Crystal	Space group	System	Theory	Remark	Result	measured
CuKTe	P6₃/mmc, no. 194	-	PET-OMAD-S (machine-learned potential)	-	elastic constant C44 12.71 GPa; Poisson's ratio (Hill average) 0.240; longitudinal speed of sound in a polycrystal 3.541 km/s; transverse speed of sound in a polycrystal 2.072 km/s; elastic Debye temperature 225.2 K	-
YZrZn2	Amm2	-	DFT-HSE06	-	theoretical band gap 0.00 eV	-
Nb₇Ti	P4/mmm, no. 123	-	DFT-r2SCAN	-	density 8.096 g/cm³; mean distance to the nearest neighbour 2.850 Å; lattice constant a 4.659 Å; lattice constant c 6.597 Å; mean distance from the Nb site to its 8 nearest neighbours 2.853 Å	-
MgCoRuTa	F4̄3m, no. 216	-	PET-OMat-S (machine-learned potential)	without LO-TO splitting	top optical phonon 330 cm-1	-
PbSnTe2	R3m	-1.2% uniaxial strain along [1-100]	DFT (LDA)	-	theoretical band gap 0.00 eV	-
ZnAsS3	C2/m	+0.5% biaxial strain in the (001) plane	PET-MAD-S 1.6+D3(BJ) (machine-learned potential)	-	energy relative to the unstrained cell 0.474 meV/atom; mean in-plane stress, positive in tension 0.729 GPa	-
cubic GaAs	-	+2% biaxial strain in the (110) plane	DFT-HSE06	-	theoretical band gap 0.98 eV	unstrained GaAs (F-43m): band gap = 1.43 eV (bulk)
Ta₃HfC₄	Cmmm, no. 65	-	DFT-HSE06	-	volume 11.3 Å³/atom	-